Within PBEsol on r²SCAN geometries, sodium diffusing by the vacancy mechanism in Ni2Al3 intermetallic (P-3m1, no. 164) (Ni-site substitutional–vacancy pair, vacancy also on the Ni site) (remark: the same calculation in r2SCAN missed its lab check; an upper bound) is found to have an activation energy of diffusion at a fixed vacancy concentration of 1.37 eV.

Within HSE, F on O's site in amorphous In-Ga-Zn oxide (In:Ga:Zn = 2:1:1) (at an O site originally bonded to Zn at 1.98 Å, In at 2.07 Å, In at 2.15 Å, In at 2.28 Å) (remark: a learned potential made the glass; not checked against measurements; one site in one model) is found to have a Fermi level, counted upwards from the conduction band minimum, at which the ion takes two electrons and parts into a neutral O vacancy and a distant ion (charge +1) of 0.50 eV.

Within r²SCAN molecular dynamics, one impact of a neutral 25 eV H atom on TiN(100) surface without adsorbates (normal incidence, aimed 0.1 Å from the highest Ti atom, along a line passing 0.10 Å from Ti 0.2 Å below the top and 0.10 Å from N 2.2 Å below the top, slab at 0 K, depths measured down from the host's highest atom, negative above it) (remark: the pseudopotentials make the closest collision's repulsion too high; one trajectory, not a mean; leaves out the loss to the electrons, which may be larger) is found to have a gain in potential energy (at 5.5 fs) of -1.42 eV, a gain in potential energy (at 6.4 fs) of -0.82 eV and a gain in potential energy (at 48.1 fs) of 0.57 eV.

The N_{O}–Cu_{i} center in alpha-Al2O3 (spin-1 center in the +2 charge state, symmetry close to C1) was studied in DD-PBE0 on HSE06 geometries, where its net spin on all the Al atoms equals 0.01 electrons, its net spin on all the Cu atoms equals 0.93 electrons, its net spin on all the N atoms equals 0.47 electrons and its net spin on all the O atoms equals 0.60 electrons.

Sr on Hf's site next to a vacancy of O in monoclinic HfO2 (P21/c) (charge -1, spin 1/2, on the O site with 3 Hf at a mean 2.08 Å, about C1 symmetry, nucleus: Hf with 7 O at 2.03 to 2.25 Å, 3.52 Å from the atom with the most spin) was studied in HSE (remark: hardly checked against measurements for such a metal; the orbital term is left out, and may be large; the isotropic part lacks core polarization), where its isotropic ¹⁷⁷Hf hyperfine coupling a equals 15.8 MHz and its axial ¹⁷⁷Hf hyperfine coupling b (A∥ = a + 2b) equals 0.65 MHz.

Cleavage through a sheet of La on Mo sites in the (100) plane of Mo (Im-3m, no. 229) (La coverage 2.52 atoms nm⁻² or 1 per 4 primitive 1×1 cells, no net cell charge, cleavage through a 1.58 Å interlayer gap) was studied in RPBE on rescaled r²SCAN geometries (remark: not checked against measurements; may be of another magnetic state), where its relaxed work of separation (both faces together) equals 3.98 J/m².

Within ωB97X-D3(BJ), the gas-phase protolysis Ir(acac)(cod) + (CH3)2NNH2 → Ir(CH3N(CH3)NH)(cod) + Hacac (Hacac: acetylacetone (enol), acac: acetylacetonate, cod: 1,5-cyclooctadiene) is found to have a Ir-N distance (new bond in the first product) of 2.02 Å, a Ir-N Mayer bond order (new bond in the first product) of 1.23, a Hirshfeld charge on the Ir in the first product of 0.15 e, a H-O distance (new bond in the second product) of 1.01 Å and a H-O Mayer bond order (new bond in the second product) of 0.86.

Within RPBE ΔSCF on r²SCAN+rVV10 geometries, a C atom (in CH3Cd; bonded to 3 H and Cd) of reacted CdMe2 (split into CH3Cd (on Cu) and CH3 (on Cu)) on bare Cu(111) slab (surface coverage 1.14 nm⁻²) (remark: its lab check passed, but had no case like this; other products may be lower; the hole is probably overscreened in this small cell; a charge-transfer final state, so the main line may lie higher) is found to have a core-level C 1s binding energy (from the Fermi level, calibrated to one measured line) of 283.22 eV.

Within r²SCAN on HSE06 geometries, the Be_{Si}–Sc_{Si} center in 4H-SiC (P6_3mc, no. 186) (4H polytype, charge 0, spin 1/2, on the quasi-cubic site of Si and the quasi-cubic site of Si, about C1 symmetry, nucleus: C with 4 Si at 1.88 to 1.89 Å, 2.88 Å from the atom with the most spin) is found to have a net spin on the atom (in its Voronoi cell) of 0.036 electrons.

Within LAK on r²SCAN geometries, an O atom (neighbours Ga at 1.85 Å (which has 4 O), Zn at 2.00 Å (3 O), In at 2.05 Å (5 O), Zn at 2.42 Å (6 O); 2.78 Å from the defect) at an O vacancy (charge 0; the missing O was bonded to 1 In and 2 Zn; nearest metals Zn at 1.7 Å, Zn at 1.8 Å, In at 1.8 Å, In at 3.2 Å and Ga at 3.5 Å) in a-In–Ga–Zn–O with cation ratio In:Ga:Zn = 3:1:2 (remark: such values missed their lab check; a learned potential made the glass) is found to have a quadrupole coupling C_Q of ¹⁷O of 3.98 MHz and a field-gradient asymmetry η of 0.75.

Within PW6B95-D3(BJ)//ωB97X-D3(BJ) (ωB97X-V for some structures), the metathesis reaction WH(O)F3 + AlH3 → WH2(O)F2 + AlH2F in the gas phase (remark: not checked against measurements; the saddle lies below the separated products) is found to have an activation enthalpy at 298 K (from separated reactants, singlet path) of -84.9 kJ/mol.

Within HSE06 on r²SCAN geometries, F-43m BP with [Cd_B] = 2.7×10²¹ cm⁻³ (6.25% of B sites) (periodically doped with neutral impurities, r2SCAN cell parameters from before doping, excluding SOC) (remark: not checked against measurements; its carriers are neither clearly free nor bound) is found to have a shift of the conduction band edge on doping (aligned at the host's cores) of 0.187 eV, a spectral weight kept by the conduction band edge of 89 % and a share of the conduction band edge on Cd of 5.5 %.

Within r²SCAN+rVV10, tin sulfide (SnS2) (P-3m1, no. 164) (1T, tension along [2-1-10], other stresses relaxed) (remark: on a k-mesh that may miss the band edges) is found to have a calculated band gap (at 0% tensile strain) of 1.73 eV, a calculated band gap (at 1% tensile strain) of 1.62 eV, a calculated band gap (at 2.5% tensile strain) of 1.45 eV, a calculated band gap (at 5% tensile strain) of 1.18 eV, a calculated band gap (at 7.5% tensile strain) of 0.95 eV and a calculated band gap (at 10% tensile strain) of 0.74 eV.

Dissolved Rh in vanadium nitride (VN) (P-6m2, no. 187) (Δμi ≤ 0 and vacancy E_f ≥ 0 as the only bounds on the rich limits, no limits from other compounds) was studied in PBEsol on r²SCAN geometries (remark: not checked against measurements), where its equilibrium activation energy of diffusion as an interstitial, from its most stable site (V-rich) equals 8.90 eV and its equilibrium activation energy of diffusion as an interstitial, from its most stable site (N-rich) equals 11.66 eV.

Within r²SCAN, the Ti-N pair (Ti on Al's site and interstitial N) in CuAl2 intermetallic (I4/mcm, no. 140) (θ phase, supercell of 96 sites, pair separation 1.92 Å, 1 common host neighbour, N coordinated by 3 Al) is found to have a change in the relaxation volume on pairing of 1.4 Å³, a largest displacement of a host atom of 0.20 Å, a Bader charge of Ti of 1.42 e, a shortest Ti-Cu distance of 2.62 Å, a displacement of Ti off the lattice site of 0.05 Å and a Bader charge of N of -2.21 e.

An O atom (bonded to 1 S at 1.54 Å, 1 Al at 1.87 Å and 1 In at 2.43 Å; bonded to the added S; at the interface) at an O vacancy with added S (charge +6; 0.9 Å into the amorphous InGaZnO4 from the interface) in a stack of a-Al2O3/a-InGaZnO4 stack was studied in HSE06 ΔSCF (remark: atoms' shifts narrowly missed their lab check; one small model of the interface; includes a wider rearrangement of the stack; an unsure alignment; atoms move off their sites), where its core-level O 1s binding-energy shift (relative to the mean line inside the atom's own layer without the defect) equals 3.36 eV.

Within HSE06 on r²SCAN geometries, an extra Y atom in organosilicate glass (SiCOH) with one methyl group to three Si (charge 0, mean over cells' lowest sites) (remark: not checked against measurements; the glass is a bond-switching model) is found to have a solution energy (against a free Y atom) of -3.32 eV.

Within RPBE//r²SCAN+rVV10, the removal of one surface atom as GaCl3(g) on GaN(10-10) with NH2 singly capping each uppermost Ga and H singly capping each uppermost N, at an adsorbed HCl loading of 4.1 per nm² (0.99 nm² supercell) (remark: not checked against measurements; an upper bound) is found to have a removal energy (at the easiest site found, with any ligands taken from the surface) of 2.11 eV.

Within ωB97M(2) with measured sublimation enthalpies and rev-vdW-DF2's formation energy of the solid, the reaction TiI4(g) + 5 SiH4(g) → TiSi2(s) + 3 SiH3I(g) + 11/2 H2(g) + 1/2 I2(g) (remark: the same calculation in ωB97M-V missed its lab check) is found to have a reaction enthalpy at 298 K of 0.26 eV.

The reaction Ga(CH3)3(g) → Ga(CH3)2* + CH3* (dissociative adsorption; Ga(CH3)2 goes to the Sb atom and CH3 to the Al atom) at two bonded surface atoms (bare Al and bare Sb) on clean AlSb(110) (1.61 nm² cell) was studied in HSE06-D3(BJ)//r²SCAN+rVV10 (remark: not checked against measurements), where its reaction energy (from the separated reactants to the product) equals -1.79 eV.

Within DD-r²SCAN, the B_{Si}–N_{O} center in zircon-type HfSiO4 (most stable configuration of each charge state) (remark: not checked against measurements) is found to have a relaxation volume (charge -1, Fermi level at the valence band top) of -3.9 Å³ and a relaxation volume (charge -1, Fermi level at the conduction band bottom) of -7.8 Å³.

Li on Mg's site next to Ti on Mg's site in MgO (Fm-3m) (in its lowest form at each charge) was studied in HSE (remark: not checked against measurements), where its relaxation volume (charge +1, Fermi level at the valence band top) equals -0.2 Å³, its relaxation volume (charge +1, Fermi level at the conduction band bottom) equals 10.2 Å³, its slope of the formation energy with tensile biaxial strain in the (001) plane (charge +1, Fermi level at the valence band top, minimum over orientations) equals -3 meV/%, its slope of the formation energy with tensile biaxial strain in the (001) plane (charge +1, Fermi level at the valence band top, maximum over orientations) equals 13 meV/%, its slope of the formation energy with tensile strain under uniaxial stress along [110] (charge +1, Fermi level at the valence band top, minimum over orientations) equals -1 meV/% and its slope of the formation energy with tensile strain under uniaxial stress along [110] (charge +1, Fermi level at the valence band top, maximum over orientations) equals 11 meV/%.

Within optB88-vdW//rev-vdW-DF2, the reaction SiH2I2* → SiHI2* + H* on Si-terminated tetragonal WSi2(112) precovered with 12.9 O per nm² (1.24 nm² cell) (remark: not checked against measurements; the surface itself rearranges; it may split as it lands; may include a further rebuilding of the surface) is found to have a reaction energy (each species adsorbed separately) of -0.21 eV.

NO adsorbed on Al-terminated NiAl(100) was studied in detailed balance with unit sticking on r²SCAN+rVV10//rev-vdW-DF2 (remark: the same calculation in rev-vdW-DF2 missed its lab check on binding energies), where its log10 of the desorption rate constant in s⁻¹ (200 °C) equals -26.0, its log10 of the desorption rate constant in s⁻¹ (300 °C) equals -18.5 and its log10 of the desorption rate constant in s⁻¹ (400 °C) equals -13.3.

Within r²SCAN, a Ga atom (bonded to 5 O; to 4 O without the defect; 2.42 Å from the defect) at interstitial H (charge -1; as a hydroxyl; nearest metals Ga at 2.4 Å, Ga at 2.5 Å, Ga at 2.6 Å, Ga at 2.8 Å and Zn at 3.0 Å) in amorphous Ga-Zn oxide (Ga:Zn = 2:1) (remark: not checked against measurements; a learned potential made the glass; metals trap two of the electrons; includes a lasting rearrangement of the glass; without the cell's charged background, about 0.2 eV higher per unit of positive charge; with the core hole its sign may differ) is found to have an initial-state Ga 1s binding-energy shift (relative to its element's mean in the defect-free film) of 0.10 eV and an initial-state Ga 1s binding-energy shift (relative to the same atom without the defect) of -0.59 eV.

SiH3-SiH3 + F⁻ in water, Si-Si bond cleavage (cluster model of silicon) (no further explicit waters, etchant at 1 mol/L, associative path) was studied in PBE0-D3(BJ)/SMD//B3LYP-D4 (remark: this method missed its lab check; with so few waters the separated reactants lie too high, so the etchant seems too reactive), where its Gibbs energy of the reactant complex relative to the separated reactants (25 °C) equals 12.8 kJ/mol, its Gibbs energy of the first transition state relative to the separated reactants (Si-F forms, 25 °C) equals 20.1 kJ/mol, its Gibbs energy of the intermediate relative to the separated reactants (adduct, 25 °C) equals -26.6 kJ/mol and its Gibbs energy of the product complex relative to the separated reactants (25 °C) equals 17.2 kJ/mol.

cleavage of hydrogen from surface-bound CH3CHCH, with CH2CHCH and H both staying adsorbed, on Mo5Si3(110) terminated by silicon was studied in harmonic transition-state theory on RPBE//rev-vdW-DF2 (remark: a much lower path may exist), where its log10 of the forward rate constant in s⁻¹ (200 °C) equals -0.3, its log10 of the forward rate constant in s⁻¹ (300 °C) equals 1.9, its log10 of the forward rate constant in s⁻¹ (400 °C) equals 3.4 and its log10 of the backward rate constant in s⁻¹ (300 °C, per site at unit coverages) equals 2.8.

Within ωB97M-V//ωB97X-D3(BJ), the gas-phase oxidative addition TaHCp2 + NH3 → TaH2(NH2)Cp2 (remark: this method missed its lab check on activation energies; strong spin-orbit coupling is left out) is found to have an activation enthalpy at 298 K (from separated reactants, triplet path) of 125.9 kJ/mol.

Within binary-encounter-Bethe (BEB) theory on G0W0 levels//ωB97X-D3(BJ), gaseous TaHF3 (name: trifluorohydridotantalum) (remark: not checked against measurements) is found to have a total electron-impact ionization cross section at 10 eV of 0.141 Å², a total electron-impact ionization cross section at 12 eV of 0.299 Å², a total electron-impact ionization cross section at 15 eV of 0.741 Å², a total electron-impact ionization cross section at 20 eV of 2.21 Å², a total electron-impact ionization cross section at 30 eV of 4.72 Å² and a total electron-impact ionization cross section at 50 eV of 7.07 Å².

A surface Si atom (bonded to 3 N, and to N of the adsorbate; 0.2 Å above the adsorbate-free surface's top heavy atom) beside intact adsorbed aniline on bare (10-10) face of beta-Si3N4 (surface coverage 0.76 nm⁻²) was studied in r²SCAN+rVV10 (remark: at best metastable, as a reacted form is lower; a bond of the surface opens), where its shortest bond length Si-N equals 1.66 Å, its longest bond length Si-N equals 1.69 Å and its bond length Si-N (to the adsorbate) equals 1.94 Å.

The C_{i} defect in gallium arsenide (GaAs) (most stable configuration of each charge state) was studied in HSE (remark: the spin is unsure), where its transition level above the valence band top at a hydrostatic volume change of -1.5% (+1/0) equals 0.547 eV, its transition level above the valence band top at a hydrostatic volume change of +1.5% (+1/0) equals 0.555 eV, its transition level above the valence band top at -2% biaxial strain in the (001) plane in the most favourable orientation (+1/0) equals 0.557 eV, its transition level above the valence band top at +2% biaxial strain in the (001) plane in the most favourable orientation (+1/0) equals 0.474 eV, its transition level above the valence band top at -1% strain under uniaxial stress along [110] in the most favourable orientation (+1/0) equals 0.525 eV and its transition level above the valence band top at +1% strain under uniaxial stress along [110] in the most favourable orientation (+1/0) equals 0.532 eV.

The P_{Si}–P_{Si} center in ZrSiO4 (I4_1/amd, no. 141) (charge +1, spin 1/2, about Cs symmetry, nucleus: O with 1 Si at 1.61 Å and 2 Zr at 2.19 to 2.21 Å, 2.21 Å from the atom with the most spin, mean of 2 alike) was studied in r²SCAN on HSE06 geometries (remark: this charge is never the stable one; in a test radical the isotropic part was over 25% off the all-electron value), where its isotropic ¹⁷O hyperfine coupling a equals 1.55 MHz and its axial ¹⁷O hyperfine coupling b (A∥ = a + 2b) equals -1.39 MHz.